Calculations on Ta2Mo2SSe6I (Cm) (large pair separation) with HSE06+D3(BJ) (remark: doubtful: the average over energy may be far from the value at the Fermi level itself, and can even change the other way) yield a D(E) averaged from about 0.4 eV below to about 0.4 eV above E_F of 0.278 states/eV per atom. Calculations on a neutral silicon-on-germanium antisite defect (SiGe) in ordered NbNiGe0.5Si0.5 (P4mm) (24 atoms per supercell) with DFT-PBEsol yield a D(E) averaged from about 0.4 eV below to about 0.4 eV above E_F of 0.700 states/eV per atom. Calculations on iron incorporated on the iridium sublattice (FeIr) (site 2 of 2) in Ti6Ir7Al16 (Fm-3m) (on 1 of 7 sublattice sites) with r²SCAN+rVV10 yield a D(E) averaged from about 0.4 eV below to about 0.4 eV above E_F of 0.507 states/eV per atom, a degree of spin polarisation around E_F of -17.11 %, a net μ_spin per cell of 2.689 μB and a maximum local spin moment of 1.859 μB. With vdW-DF-cx, we obtain for HfCo4Ge6 (I-42m) a D(E) averaged from about 0.4 eV below to about 0.4 eV above E_F of 0.518 states/eV per atom. Calculations on a neutral Ti vacancy (site 1 of 4) in Ti4Nb3 (P21/m) (28-atom cell) with hybrid DFT (HSE06) yield a D(E) averaged from about 0.4 eV below to about 0.4 eV above E_F of 0.978 states/eV per atom. Calculations on PdNi4Cu3 (P2/c) with r²SCAN+rVV10 yield a D(E) averaged from about 0.4 eV below to about 0.4 eV above E_F of 0.868 states/eV per atom, a degree of spin polarisation around E_F of -62.60 % and a maximum local spin moment of 0.722 μB. With r²SCAN+D3(BJ), we obtain for a neutral N vacancy in V3GaN (Cmcm) (30-atom cell) a D(E) averaged from about 0.4 eV below to about 0.4 eV above E_F of 0.686 states/eV per atom. With hybrid DFT (HSE06), we obtain for Sc3Co2Zn3 (P31m) (remark: doubtful: it relaxed to a cell whose proportions differ from the given one's by over 8%) a D(E) averaged from about 0.4 eV below to about 0.4 eV above E_F of 0.477 states/eV per atom. With DFT (r2SCAN), we obtain for Sc3TaCo4 (P4/mmm) a D(E) averaged from about 0.4 eV below to about 0.4 eV above E_F of 0.434 states/eV per atom, a degree of spin polarisation around E_F of 55.04 % and a maximum local spin moment of 1.269 μB. With hybrid DFT (HSE06), we obtain for nickel incorporated on the iron sublattice (NiFe) in TaFe4Rh (F-43m) (on 1 of 16 sublattice sites) a D(E) averaged from about 0.4 eV below to about 0.4 eV above E_F of 0.549 states/eV per atom, a degree of spin polarisation around E_F of -36.36 %, a net μ_spin per cell of 41.54 μB and a maximum local spin moment of 2.935 μB. Calculations on tellurium incorporated on the bismuth sublattice (TeBi) in CaCuBi (P6_3mc) (on 1 of 8 sublattice sites) with SG4 yield a D(E) averaged from about 0.4 eV below to about 0.4 eV above E_F of 0.279 states/eV per atom. With DFT (r2SCAN), we obtain for CaMg4Ir (Pmma) a D(E) averaged from about 0.4 eV below to about 0.4 eV above E_F of 0.476 states/eV per atom.